{"compound": "lithium gold iodide (LiAuI₄)", "space_group": "P2₁/c, monoclinic", "method": "r²SCAN+rVV10", "electrons per atom (filled shells, Au 5d)": 9.4, "band centre from the valence band top (filled shells, Au 5d) [eV]": -4.08, "electrons per atom (filled shells, I 5p)": 5.3, "band centre from the valence band top (filled shells, I 5p) [eV]": -1.68}
{"compound": "PdFeSbO₆", "space_group": "P3̄1c, trigonal", "method": "r²SCAN+U", "field gradient Vzz (Fe) [×10²¹ V/m²]": -0.45, "field gradient's asymmetry (Fe)": 0.00, "field gradient Vzz (Sb) [×10²¹ V/m²]": 5.36, "field gradient's asymmetry (Sb)": 0.00, "quadrupole coupling size (Sb) [MHz]": 70.3, "highest NQR line (Sb) [MHz]": 21.1}
{"compound": "Ca4ScPd5", "space_group": "P4/mmm", "method": "DFT-r2SCAN", "bulk modulus [GPa]": 68}
{"compound": "lanthanum gadolinium oxide (La₁₃Gd₃O₂₄)", "space_group": "C2, monoclinic", "method": "DFT-r2SCAN", "hole mass (at 7° from the normal to the bc plane) [m_e]": 7.2, "hole mass (along b) [m_e]": 9.6, "hole mass (at 7° from c) [m_e]": 11}
{"compound": "magnesium gallium aluminum telluride (MgGaAlTe₄)", "space_group": "I4̄, tetragonal", "method": "DFT-HSE06", "calculated least direct gap [eV]": 2.74, "calculated band gap with spin-orbit coupling [eV]": 1.97, "calculated least direct gap with spin-orbit coupling [eV]": 2.45}
{"compound": "Sc4MgPd2Zn", "space_group": "R-3m", "method": "DFT-r2SCAN", "permittivity at 633 nm (ε1)": -1.4, "permittivity at 633 nm (ε2)": 7.0}
{"compound": "yttrium bismuth telluride (YBi₃Te₆)", "space_group": "P2₁/m, monoclinic", "method": "r²SCAN+rVV10 shifted to the HSE06 gap", "refractive index at long wavelengths": 4.09, "electronic permittivity": 16.7, "refractive index at 589 nm": 5.56, "birefringence at long wavelengths": 0.326, "birefringence at 589 nm": 1.175, "onset of direct absorption at 1 per μm [eV]": 1.18}
{"compound": "Mn2Pt9Ag", "space_group": "P4/mmm", "method": "DFT-r2SCAN", "largest spin moment within a sphere [μB]": 4.07}